film of TmMg (100) on Au (100), lattice match 4 / r²SCAN+rVV10 / work of separation per unit area: 4.40 J m-2 / d$_{min}$ (film–substrate): 2.78 Å / ΔΦ (TmMg relative to Au): -1.95 eV
I-42d CaGeN2(001) on Fm-3m NaCl(100) / r²SCAN+rVV10 / work of separation per unit area: 0.665 J m-2 / d$_{min}$ (film–substrate): 2.35 Å / dipole-induced potential shift at the interface: 0.504 eV
Immm Na2PtO2(001) on Pnma YCrO3(001) / r²SCAN+rVV10 with HSE06 band edges / VBO (Na$_2$PtO$_2$ − YCrO$_3$): 0.308 eV / CBO (Na$_2$PtO$_2$ − YCrO$_3$): -0.937 eV
PbZrO$_3$ (001)/ZnAl$_2$Te$_4$ (100) interface / r²SCAN+rVV10 with HSE06 band edges / VBO (PbZrO$_3$ − ZnAl$_2$Te$_4$): 0.327 eV / CBO (PbZrO$_3$ − ZnAl$_2$Te$_4$): 1.66 eV
C$_{49}$-TiSi$_2$/Ga$_2$AsP (110) interface / r²SCAN with HSE06 band edges (remark: this method failed a lab check: a barrier's change between two contacts on one III–V crystal; this method failed a lab check: a barrier's change between two nitrides or other such compounds on Si or Ge) / electron barrier height: 1.03 eV / hole barrier height: 0.774 eV
Nb$_3$B$_2$ (100)/La$_2$SiO$_5$ (100) interface, lattice match 2 / r²SCAN+rVV10 with HSE06 band edges (remark: this method failed a lab check: a barrier's change between two metals on one substrate) / electron barrier height: 2.01 eV / hole barrier height: 4.23 eV
HfB$_2$/Si (001) interface / r2SCAN / energy per unit interface area: 2.40 J m-2
monolayer ScOBr stacked on monolayer SnSe / r²SCAN+rVV10 with HSE06 band edges / CBO (ScOBr − SnSe): -0.121 eV
Ba$_2$PbO$_4$ (110)/SnO$_2$ (101) interface / r²SCAN+rVV10 with HSE06 band edges / VBO (Ba$_2$PbO$_4$ − SnO$_2$): 0.320 eV / CBO (Ba$_2$PbO$_4$ − SnO$_2$): -0.123 eV
RuAl (110)/AlO$_2$H (100) interface, lattice match 2 / r²SCAN+rVV10 with HSE06 band edges (remark: this method failed a lab check: a barrier's change between two metals on one substrate) / electron barrier height: 3.36 eV / hole barrier height: 4.49 eV
film of Sr$_2$SnS$_4$ (100) on YAlO$_3$ (100) / r²SCAN+rVV10 / work of separation per unit area: 0.785 J m-2 / d$_{min}$ (film–substrate): 2.42 Å / dipole-induced potential shift at the interface: -0.625 eV
film of Pd$_7$Se$_2$ (100) on Ta$_2$N (0001) / r²SCAN+rVV10 / work of separation per unit area: 4.57 J m-2 / d$_{min}$ (film–substrate): 2.63 Å / ΔΦ (Pd$_7$Se$_2$ relative to Ta$_2$N): 0.114 eV